WC predicts that a (101)-oriented film of Ti3RuZn2 (~9 Å thick ({310} of the parent cubic lattice), outermost Ti replaced by Zr) has a DOS near EF (about ±0.2 eV) of 0.776 states/eV per atom and a spin polarization P close to the Fermi level of -1.26 %.

r²SCAN gives a neutral Au-on-Na antisite (Au_Na) in cubic NaAu3ZrTe4 (No. 215) (36-atom supercell, referenced to the pure elements) a ΔEf of 2.3 eV.

r²SCAN gives tetragonal Sc2HfNbGe2 (No. 115) a DOS near EF (about ±0.4 eV) of 0.643 states/eV per atom.

r2SCAN+SOC predicts that trigonal Ni2AuIn2 (No. 156) has a DOS near EF (about ±0.4 eV) of 0.540 states/eV per atom.

r2SCAN+SOC predicts that a (11-20)-oriented trigonal Ba2In6Sn surface (No. 164) (film thickness 13.5 Å) has a DOS near EF (about ±0.2 eV) of 0.404 states/eV per atom.

r²SCAN gives a Cd-for-Zn substitution (Cd_Zn) (10-fold site) in triclinic ZrCu2Zn10 (No. 2) (substitution level 1/20) an energy of substitution of 0.8 eV.

r²SCAN gives a neutral S monovacancy (V_S) in monoclinic Ba4Bi2S (No. 12) (28-site supercell) a mean radial shift ⟨Δr⟩ of the defect's first neighbours (negative if inward) of 0.109 angstrom and a largest displacement magnitude among host-lattice atoms of 0.225 angstrom.

PET-OMat-S (machine-learned potential) gives a neutral Ti-on-Mo antisite (next to 3 Co, 10 Mo and 1 Ti) in TiMo6Co (C2/m) (24-atom cell, from the pure elements) a ΔEf of -0.7 eV.

HSE06 gives a (110)-oriented tetragonal Ir8Cu surface (No. 139) (film thickness 11.4 Å) (remark: doubtful: it includes the strain energy of another functional's geometry) a surface formation energy of 3.2 J/m2.

PBEsol predicts that TaPO5 (P4/nmm) has a bulk modulus B of 148 GPa.

r²SCAN predicts that a Fe-for-vanadium substitution (Fe_V) (site 1 of 3) in monoclinic V5S8 (No. 12) (substitution level 1/10) (remark: doubtful) has a DOS near EF (about ±0.4 eV) of 0.483 states/eV per atom, a spin polarization P close to the Fermi level of 10.81 %, a net spin magnetisation per cell of 8.565 μ_B and a maximum local spin moment of 1.624 μ_B.

MACE-MPA-0 (machine-learned potential) predicts that bowieite (Rh2S3) has a heat of formation of -0.4 eV atom⁻¹. In the lab, it shows a formation enthalpy of -262.8 kJ/mol (298 K).

PET-OMAD-S (machine-learned potential) predicts that a (001)-oriented orthorhombic V3W surface (No. 63) (film thickness 6.4 Å) has a surface formation energy of 2.8 J/m2.

r2SCAN+D3(BJ) gives monoclinic BiSb3S2Te4 (No. 6) an electron effective mass m* of 0.17 m_e.

PBEsol predicts that an atomically thin sheet of Zr3TaSe8 has a work function φ of 5.1 eV.

PBEsol gives a neutral La vacancy (6-fold site) in La2CN3Cl (Cmmm) (28-atom cell) a net spin magnetisation per cell of 1 μ_B and a maximum local spin moment of 0.162 μ_B.